Calculated properties

At the r²SCAN level, SrAlSi<sub>5</sub>O<sub>2</sub>N<sub>7</sub> [P1] shows a refractive indices for light polarised (at θ = 54° from z and φ = 87° from x) of 1.879 and a refractive indices for light polarised (at θ = 51° from z and φ = −39° from x) of 1.908.
According to r²SCAN, EuMnOsP<sub>2</sub> [I-4m2] has a field gradient Vzz (Os) of 9.27 ×10²¹ V/m², a field gradient's asymmetry (Os) of 0.33, a quadrupole coupling size (Os) of 193 MHz and a highest NQR line (Os) of 98.2 MHz.
At the r²SCAN + SOC level, CoRh2Ir [I4/mmm] shows an orbital moments (spins along [014], Co) of 0.068 μB and an orbital moments (spins along [014], Rh) of 0.006 μB.
According to r²SCAN+rVV10, Sr<sub>2</sub>GeSe<sub>2</sub>S<sub>2</sub> [Ama2] has a rms displacement along one axis at 0 K (Sr) of 0.047 Å, a rms displacement along one axis at 0 K (Ge) of 0.041 Å, a rms displacement along one axis at 0 K (Se) of 0.046 Å and a rms displacement along one axis at 0 K (S) of 0.054 Å.